Simulation summary

Formula, Space group, Functional, E_form of a 5 nm particle from MLFF-relaxed slabs not re-relaxed in DFT [eV per atom]
Zr3Sn2B4, P-3m1, "r2SCAN, with faces that a learned potential relaxed and DFT didn't", -0.563
KCo2O4, No. 59, "r2SCAN+U, with faces that a learned potential relaxed and DFT didn't", -1.242
ε-bismuth sesquioxide, -, "r2SCAN, with faces that a learned potential relaxed and DFT didn't", -1.210
ScWMo2, No. 129, "PBEsol, with faces that a learned potential relaxed and DFT didn't", 0.306